Calculated properties

amorphous In62Zn25Si13 oxide by r2SCAN+rVV10 (remark: a learned potential made the glass; this method failed its lab check; its conductivities tend to be low) -> κAF at room temperature 0.707 W/m-K, thermal diffusivity κ/(ρc) at room temperature 0.290 mm²/s
glassy Si0.72Sc0.28O1.86 by r2SCAN (remark: a learned potential made the glass) -> energy of formation -3.090 eV per atom
amorphous Hf54Y24Al11Ti11 oxide by r2SCAN+rVV10 (remark: a learned potential made the glass) -> k_min(300 K) in the Cahill-Pohl model 0.98 W/m-K, Cahill-Pohl minimum thermal conductivity at high temperature 1.1 W/m-K, speed of sound (longitudinal) 5.24 km/s, shear sound velocity 2.72 km/s
glassy Ta0.51Hf0.49O2.255 by r2SCAN+rVV10 (remark: a learned potential made the glass; this method failed its lab check; its conductivities tend to be low) -> thermal conductivity at 600 K from Allen-Feldman theory 0.902 W/m-K
amorphous GeTe6 by r2SCAN+rVV10 (remark: a learned potential made the glass) -> harmonic specific heat at 100 K 0.172 J/(g K), harmonic specific heat at 150 K 0.190 J/(g K), harmonic specific heat at 200 K 0.197 J/(g K), harmonic specific heat at 250 K 0.201 J/(g K), harmonic specific heat at room temperature 0.203 J/(g K), harmonic specific heat at 400 K 0.205 J/(g K)
amorphous Zn70Sn30 oxide by r2SCAN+rVV10 (remark: a learned potential made the glass) -> harmonic specific heat at 100 K 0.202 J/(g K), harmonic specific heat at 150 K 0.291 J/(g K), harmonic specific heat at 200 K 0.359 J/(g K), harmonic specific heat at 250 K 0.408 J/(g K), harmonic specific heat at room temperature 0.443 J/(g K), harmonic specific heat at 400 K 0.486 J/(g K)
melt-quenched amorphous Mo49Zr51 by r2SCAN (remark: a learned potential made the glass) -> density (d) 7.948 g cm⁻³, mean coordination number (MCN) 12.723, mean bond distance 3.064 Å, formation energy E_f 0.158 eV per atom
melt-quenched amorphous B16Co69Fe15 by r2SCAN (remark: a learned potential made the glass) -> harmonic specific heat at 500 K 0.467 J/(g K), harmonic specific heat at 600 K 0.474 J/(g K)